First-principles data

crystalline MgCl2 in R-3m, etch reaction MgCl2(s) + H(Me2amd)(g) → MgCl(Me2amd)(g) + HCl(g) (Me2amd = N,N'-dimethylacetamidinate) by RPBE//r²SCAN+rVV10 (remark: only r2SCAN+rVV10 has a lab check's verdict) => overall reaction energy per atom removed 1.73 eV
ZnO(10-10) (wurtzite, P6_3mc, bare surface), reaction Zn* + 2 HCl(g) + 2 CH3CN(g) → Zn vacancy holding 2 H + ZnCl2(CH3CN)2(g) at a top Zn atom (originally bonded to 3 O), surface unit cell of 1.34 nm² by ωB97M-V//r²SCAN+rVV10 (remark: not checked against measurements) => overall reaction energy per atom removed -2.34 eV
α-AlF3(01-12) with a single AlF3 ad-unit, reaction Al* + 3 F* + 3 SiCl4(g) → AlCl3(g) + 3 SiFCl3(g) at the added Al atom (originally bonded to 5 F), surface unit cell of 1.92 nm² by RPBE//r²SCAN+rVV10 (remark: r2SCAN+rVV10 missed its lab check on which materials etch) => overall reaction energy per atom removed 1.05 eV
bare bixbyite-type In2O3(111), reaction In* + 3 CF3COOH(g) → In vacancy holding 3 H + In(CF3COO)3(g) at a top In atom (originally bonded to 5 O), surface unit cell of 1.78 nm² by RPBE//r²SCAN+rVV10 (remark: r2SCAN+rVV10 missed its lab check on which materials etch) => overall reaction energy per atom removed -0.59 eV
crystalline ZrF4 in C2/c, etch reaction ZrF4(s) + 3 Hacac(g) → ZrF(acac)3(g) + 3 HF(g) by ωB97M-V//r²SCAN+rVV10 (remark: only r2SCAN+rVV10 has a lab check's verdict) => overall reaction energy per atom removed 2.20 eV
ScF3(100) surface at a six-coordinate site, reaction Sc* + 3 F* + Al(CH3)3(g) → Sc vacancy + ScF2(CH3)(g) + AlF(CH3)2(g) at a top Sc atom (originally bonded to 6 F), surface unit cell of 1.62 nm² by rev-vdW-DF2//r²SCAN+rVV10 (remark: r2SCAN+rVV10 missed its lab check on which materials etch; includes a rearrangement of the surface; the vacancy's form may be peculiar to r2SCAN+rVV10) => overall reaction energy per atom removed 4.86 eV
crystalline YF3 in Pnma, etch reaction YF3(s) + 2 HCl(g) → YFCl2(g) + 2 HF(g) by rev-vdW-DF2//r²SCAN+rVV10 (remark: only r2SCAN+rVV10 has a lab check's verdict) => overall reaction energy per atom removed 4.29 eV
InF3 (01-12), reaction In* + 3 F* + 3 SiCl4(g) → In vacancy + InCl3(g) + 3 SiFCl3(g) at a top In atom (originally bonded to 6 F), surface unit cell of 1.17 nm² by ωB97M-V//r²SCAN+rVV10 (remark: r2SCAN+rVV10 missed its lab check on which materials etch) => overall reaction energy per atom removed 1.40 eV
CaF2 (111), reaction Ca* + 2 F* + Hhfac(g) → Ca vacancy + CaF(hfac)(g) + HF(g) at a top Ca atom (originally bonded to 7 F), surface unit cell of 1.52 nm² by HSE06-D3(BJ)//r²SCAN+rVV10 (remark: r2SCAN+rVV10 missed its lab check on which materials etch) => overall reaction energy per atom removed 5.57 eV
HfF4 in amorphous form, reaction Hf* + 4 F* + HBr(g) → Hf vacancy + HfF3Br(g) + HF(g) at a top Hf atom (originally bonded to 6 F), surface unit cell of 1.39 nm² by HSE06-D3(BJ)//r²SCAN+rVV10 (remark: r2SCAN+rVV10 missed its lab check on which materials etch; one site of one small amorphous model) => overall reaction energy per atom removed 2.83 eV
(-111) face of β-ZrF4, reaction Zr* + 4 F* + Zn(C2H5)2(g) → Zr vacancy + ZrF3(C2H5)(g) + ZnF(C2H5)(g) at a top Zr atom (originally bonded to 6 F), surface unit cell of 1.80 nm² by r²SCAN+rVV10 (remark: this method missed its lab check on which materials etch) => overall reaction energy per atom removed 3.86 eV
crystalline Ga2O3 in C2/m, etch reaction 1/2 Ga2O3(s) + 3 CF3COOH(g) → Ga(CF3COO)3(g) + 1.5 H2O(g) by ωB97M-V//r²SCAN+rVV10 (remark: only r2SCAN+rVV10 has a lab check's verdict) => overall reaction energy per atom removed 0.77 eV
crystalline Al2O3 in R-3c, etch reaction 1/2 Al2O3(s) + 3 CF3COOH(g) → Al(CF3COO)3(g) + 1.5 H2O(g) by r²SCAN+rVV10 => overall reaction energy per atom removed 0.83 eV
NiCl2 (10-14), reaction Ni* + 2 Cl* + 2 CH3CN(g) → Ni vacancy + NiCl2(CH3CN)2(g) at a top Ni atom (originally bonded to 5 Cl), surface unit cell of 1.44 nm² by rev-vdW-DF2//r²SCAN+rVV10 (remark: not checked against measurements; another spin state is close in energy; its electronic state is in doubt) => overall reaction energy per atom removed 1.43 eV
CuCl2 (001), reaction Cu* + 2 Cl* + NMe3(g) → Cu vacancy + CuCl2(NMe3)(g) at a top Cu atom (originally bonded to 4 Cl), surface unit cell of 1.67 nm² by RPBE//r²SCAN+rVV10 (remark: not checked against measurements; a lower magnetic state may exist; its electronic state is in doubt) => overall reaction energy per atom removed 0.43 eV
chlorinated m-HfO2(-111), Cl areal density 9.2 × 10¹⁴ cm⁻², reaction Hf* + 4 Cl* + C2H6(g) → Hf vacancy + HfCl3(C2H5)(g) + HCl(g) at a top Hf atom (originally bonded to 4 O and 3 Cl), surface unit cell of 1.31 nm² by r²SCAN+rVV10 (remark: this method missed its lab check on which materials etch; includes the strain of a crowded layer; may include a rearrangement of the surface) => overall reaction energy per atom removed 3.65 eV
crystalline NiF2 in P42/mnm, etch reaction NiF2(s) + HCl(g) → NiFCl(g) + HF(g) by HSE06-D3(BJ)//r²SCAN+rVV10 (remark: only r2SCAN+rVV10 has a lab check's verdict) => overall reaction energy per atom removed 2.65 eV
fluorinated m-ZrO2(-111) with 18.0 F/nm², reaction Zr* + 4 F* + 3 Ga(NMe2)3(g) → Zr vacancy + ZrF(NMe2)3(g) + 3 GaF(NMe2)2(g) at a top Zr atom (originally bonded to already come out onto the surface, 6.4 Å from its site, and has 6 F), reconstructed surface, 1.33 nm² cell by rev-vdW-DF2//r²SCAN+rVV10 (remark: r2SCAN+rVV10 missed its lab check on which materials etch; the surface has many rebuilt forms, and lower ones may exist; the surface is metastable, as it has a lower form) => overall reaction energy per atom removed 3.34 eV
AlOF in amorphous form, reaction Al* + 3 F* + 3 HNMe2(g) → Al vacancy + Al(NMe2)3(g) + 3 HF(g) at a top Al atom (originally bonded to 4 F and 2 O), reconstructed surface, 1.39 nm² cell by rev-vdW-DF2//r²SCAN+rVV10 (remark: r2SCAN+rVV10 missed its lab check on which materials etch; one site of one small amorphous model) => overall reaction energy per atom removed 7.69 eV
crystalline MgF2 in P42/mnm, etch reaction MgF2(s) + CO(g) → MgF2(CO)(g) by rev-vdW-DF2//r²SCAN+rVV10 (remark: only r2SCAN+rVV10 has a lab check's verdict) => overall reaction energy per atom removed 3.40 eV
bulk SnF4 in I4/mmm, etch reaction SnF4(s) + 2 CH4(g) → SnF2(CH3)2(g) + 2 HF(g) by RPBE//r²SCAN+rVV10 (remark: only r2SCAN+rVV10 has a lab check's verdict) => overall reaction energy per atom removed 1.29 eV
5-coordinated surface site of GaF3 (01-12), reaction Ga* + 3 F* + 3 Sn(acac)2(g) → Ga vacancy + Ga(acac)3(g) + 3 SnF(acac)(g) at a top Ga atom (originally bonded to 5 F), surface unit cell of 2.01 nm² by RPBE//r²SCAN+rVV10 (remark: r2SCAN+rVV10 missed its lab check on which materials etch) => overall reaction energy per atom removed 0.42 eV
bulk CuI in F-43m, etch reaction CuI(s) + 2 CO(g) → CuI(CO)2(g) by RPBE//r²SCAN+rVV10 (remark: only r2SCAN+rVV10 has a lab check's verdict) => overall reaction energy per atom removed -0.65 eV
LaF3 (0001), reaction La* + 3 F* + HCOOH(g) → La vacancy + LaF2(HCOO)(g) + HF(g) at a top La atom (originally bonded to 9 F), surface unit cell of 1.33 nm² by rev-vdW-DF2//r²SCAN+rVV10 (remark: r2SCAN+rVV10 missed its lab check on which materials etch) => overall reaction energy per atom removed 5.19 eV